Within DFT (PBEsol), hexagonal CoTiGe (P-62m) (under biaxial strain of +1.6% in the (0001) plane) is found to have a magnetization M of 0.14 Bohr magnetons per atom.